Computed values

[r²SCAN on r²SCAN+rVV10 geometries] bare alpha-quartz SiO2 (0001) with a siloxane (Si–O–Si) bridged termination, surface Si atom (bonded to 3 O, and to Cl of the adsorbate; 0.6 Å below the adsorbate-free surface's top heavy atom) beside the adsorbed product of the step HfCl4 → HfCl3* + Cl*, at a coverage of 0.70/nm² (remark: the product may have lower forms): initial-state Bader charge of Si (no core hole) = 3.14 e, QTAIM charge of Si in the presence of the core hole, including the hole's charge = 3.19 e
[PBE0-D3(BJ)//ωB97X-D3(BJ)] gas-phase conversion of MoF5 to Mo(SiHCl2)F4 via silylation by SiH2Cl2 with release of HF (remark: not checked against measurements): enthalpy change of the reaction at 298 K = 63.3 kJ/mol
[LAK ΔSCF on r²SCAN geometries] amorphous phase of In-Ga-Zn-O with 3:2:1 cation stoichiometry, In atom (neighbours O at 2.11, 2.20, 2.21, 2.25 and 2.40 Å; H at 1.85 Å; nearest metal Ga at 3.16 Å; 1.85 Å from the defect) at interstitial H (charge -1; as H on metal; nearest metals In at 1.8 Å, In at 1.9 Å, In at 2.7 Å, In at 3.0 Å and Zn at 3.2 Å) (remark: not checked against measurements; a learned potential made the glass; usually not the lowest form at this charge; without the cell's charged background, about 0.2 eV higher per unit of positive charge): ΔBE(In 3d) relative to the In mean in the defect-free film = -0.18 eV
[HSE06 hybrid DFT] Ge-I, substitutional Cu impurity, at the measured lattice, charge -1, spin 1, about C3v symmetry, nucleus: Ge with 4 Ge at 2.44 to 2.45 Å, 3.96 Å from the atom with the most spin, mean of 3 alike (remark: the ground state is unsure; probably depends on the cell's size; sensitive to the k-mesh; the isotropic part lacks core polarization): ⁷³Ge A-tensor principal component with the smallest absolute value = -1.40 MHz, intermediate-magnitude principal value of the ⁷³Ge hyperfine tensor = -1.48 MHz, principal component of A(⁷³Ge) with the largest absolute value = -3.12 MHz
[r²SCAN-D4//ωB97X-D3(BJ)] gas-phase dissociative electron attachment e⁻ + PdCl2(cod) → PdCl(cod) + Cl⁻, cod: 1,5-cyclooctadiene (remark: not checked against measurements): minimum energy thermochemically required for the reaction at 0 K = -0.45 eV
[DFT-LDA] Sc-P co-doped m-Hf0.5Zr0.5O2 (P21/c), 9.38 cat% Sc and 9.38 cat% P, fully relaxed, single Hf13Zr13Sc3P3O64 SQS (remark: not checked against measurements): smallest pseudocubic lattice constant = 5.096 Å, bpc (apc ≤ bpc ≤ cpc) = 5.136 Å, longest pseudocubic lattice parameter = 5.293 Å
[RPBE//r²SCAN+rVV10] LaF3 (0001) surface, ligand transfer F* + Zn(C2H5)2 → C2H5* + ZnF(C2H5), which hands C2H5 to a top La atom (originally bonded to 9 F), surface area of 1.33 nm² per cell (remark: r2SCAN+rVV10 missed its lab check on barriers; a lower path may exist; the barrier may be largely the molecule's release from another site): activation energy from the adsorbed state = 1.49 eV, ΔETS (relative to the separated reactants) = 1.96 eV, reverse activation energy from the adsorbed products = 0.07 eV, Ea,overall (largest rise from any state to a later one, incl. desorption) = 2.10 eV
[r²SCAN+rVV10] PtSe2 monolayer on a polar CuBiP2S6 monolayer, √3×√3 matched to 1×1, rotated by 30°, polar layer strained for commensurability, going from polar dipole away from PtSe2 to polar dipole toward it (remark: not checked against measurements): energy change ΔE = -1.67 meV/Å^2, shift of the electrostatic potential in the vacuum above relative to that in the vacuum below = 0.607 V, shift in mean atomic-site electrostatic potential of PtSe2 with respect to that of the polar layer = 0.346 V
[ωB97M-V/C-PCM//B3LYP-D4] the aqueous cleavage of the Si-O bond of Si(OH)3-OH by acetic acid, 3 further explicit waters, etchant at 1 mol/L, associative path (remark: this method missed its lab check; the change with temperature is unreliable; rough, as its top isn't a saddle): lg(k/s⁻¹) per bond from Eyring theory at 80 °C and c(etchant) = 1 mol/L = 0.0
[r²SCAN+rVV10 + transition-state theory with a kT/h prefactor] near-interface oxygen vacancy in a-HfO2/a-SiO2, 1.3 Å into the amorphous HfO2 from interface 2, total charge 0, reaction: the O vacancy + H2 → 2 H on its cations (remark: one path at one site in one model; not checked against measurements): log10 k_−1 (k_−1 in s⁻¹, reverse step, ZPE-corrected) at 125 °C = -15.8, log10 k_−1 (k_−1 in s⁻¹, reverse step, ZPE-corrected) at 400 °C = -3.8
[TASK] near-interface oxygen vacancy in a-La2O3/a-HfO2, 3-coordinated site (all Hf) in amorphous HfO2, 4.1 Å away from interface 2 (remark: one site in one model; shallow levels aren't counted; a nearby site is lower; a lower state of another sort isn't counted; a lower structure may be missing): stable charge state at the VBM of amorphous La2O3 = 2 e, defect charge state with the Fermi level at the conduction band edge of amorphous La2O3 = -2 e
[r²SCAN+rVV10] Re_4 on single-layer MoS2, unreacted with the surface (remark: this method missed its lab check; rests on an intact structure that is metastable against reacting with the surface): heaped or upright form energy, taken relative to the flat-lying form = -1.60 eV